First-principles data

SrPbCu<sub>4</sub>O<sub>4</sub> in I-4m2 by HSE06 hybrid DFT => mass per unit volume 6.801 g/cc, average distance from each atom to its closest neighbor 1.964 Å, lattice constant a 5.518 Å, lattice constant c 9.832 Å, mean bond length at the Sr site for 6-fold coordination 2.652 Å, mean bond length at the Pb site for 6-fold coordination 2.676 Å
chalcopyrite MgSiN2 in I-42d by r2SCAN meta-GGA => mass per unit volume 3.160 g/cc, average distance from each atom to its closest neighbor 1.836 Å, lattice constant a 4.592 Å, lattice constant c 8.012 Å, mean bond length between the Mg site and its 4 nearest neighbours 2.093 Å; vs measured: MgSiN2 (Pna21): density = 3140 kg/m³ (ceramic, 300 K)
Ti2Cr2CN in Imma by r2SCAN meta-GGA => mass per unit volume 5.921 g/cc, average distance from each atom to its closest neighbor 1.987 Å, lattice constant a 4.242 Å, cell length b 4.244 Å, lattice constant c 14.07 Å, mean bond length at the N site for 6-fold coordination 2.083 Å
MoVC in Cmmm by r2SCAN meta-GGA => mass per unit volume 7.434 g/cc, average distance from each atom to its closest neighbor 2.025 Å, lattice constant a 6.678 Å, cell length b 7.120 Å, lattice constant c 2.986 Å, mean bond length between the Mo site and its 3 nearest neighbours 2.095 Å